Computed values

La2NiAs2 in I4/mmm | DFT (LDA) | E_form: -0.94 eV/atom
half-Heusler lithium zinc nitride, [111] axis strained uniaxially by -0.5% | DFT-PBEsol (remark: without LO-TO splitting) | highest-frequency Γ mode without LO–TO splitting: 488 cm^-1
TaTiMo10 in C2/m | MACE-MPA-0 (machine-learned potential) | E_form: -0.10 eV/atom
Ba2Bi2O2Te2S in C2/m | SevenNet-0 (machine-learned potential) | bulk elastic modulus: 33 GPa
V2Au in C2/m, under uniaxial strain of -2.4% in the [001] direction, other dimensions fixed | PET-OMat-S (machine-learned potential) (remark: without LO-TO splitting) | highest-frequency Γ mode without LO–TO splitting: 292 cm^-1
SrZnGaGe2 in I-4m2, in the SrMgGaGe2 lattice | optB86b-vdW | electronic density of states near the Fermi level (within about 0.2 eV): 0.365 states/eV per atom
Li2GeSe3 in Imm2 | DFT (r2SCAN) | electron effective mass m*: 0.36 m₀
Rb3LiI8 in Cm | rev-vdW-DF2 (remark: doubtful) | electron effective mass m*: 0.67 m₀
AlB3P2As2 in P3m1, (0001) plane strained biaxially by +2% | DFT (LDA) | volume: 14.6 Å³/atom
Al2PSb in Cm | BLYP (remark: doubtful: it includes the strain energy of another functional's geometry) | E_form: -0.58 eV/atom
TaGaP in P4/nmm | HSE03 | electronic density of states near the Fermi level (within about 0.2 eV): 0.321 states/eV per atom
ZrHfRu2 in P4/mmm | DFT (r2SCAN) | bulk resistivity at room temperature: 6.6 μΩ-cm